First-principles data

crystal & symmetry & case & theory & remark & result \\
\hline
α-GeSe & Pnma, no. 62 & Nb on the Ge site, dopant: Nb, 12.5% & PBEsol+SOC & doubtful & net magnetic moment of the simulation cell (spin only) 0.433 μ_B; largest atomic spin magnetic moment 0.247 μ_B; maximum absolute site-resolved orbital moment m_orb 0.007 μ_B \\
ClMnS2Sb & Pnma, no. 62 & P on the S site (5-fold site), 1/16 substitution & r2SCAN+rVV10 & not the ground state & net magnetic moment of the simulation cell (spin only) 39 μ_B; largest atomic spin magnetic moment 4.478 μ_B \\
AgCa2O6Ru & R3, no. 146 & neutral vacancy on the Ru sublattice, 40-site supercell & r2SCAN meta-GGA & - & net magnetic moment of the simulation cell (spin only) 2 μ_B; largest atomic spin magnetic moment 0.470 μ_B \\
CdHgMgTe3 & P-4m2, no. 115 & vanadium on the Cd site, 1/4 substitution & TASK & - & net magnetic moment of the simulation cell (spin only) 3 μ_B; largest atomic spin magnetic moment 2.750 μ_B \\